HZO (Pc), yttrium–hydrogen defect pair (Y_Zr–H_i), polar orthorhombic phase, Hf and Zr in alternate (001) planes, charge -1, spin 1/2, about C1 symmetry, nucleus: Zr with 7 O at 2.11 to 2.28 Å and 1 H at 2.50 Å, with the most spin; DD-PBE0 on HSE06 geometries (remark: not checked against measurements; this charge is never the stable one); ⁹¹Zr nuclear quadrupole coupling constant (NQCC) 28.8 MHz
baddeleyite (zirconium dioxide), calcium–fluorine defect pair (Ca_Zr–F_O), charge 0, spin 1/2, on the O site with 3 Zr at a mean 2.09 Å, about C1 symmetry, nucleus: Zr with 7 O at 2.05 to 2.30 Å, 4.03 Å from the atom with the most spin; DD-PBE0 on HSE06 geometries (remark: this charge is never the stable one; the sign means little, as η is near 1); ⁹¹Zr nuclear quadrupole coupling constant (NQCC) 25.1 MHz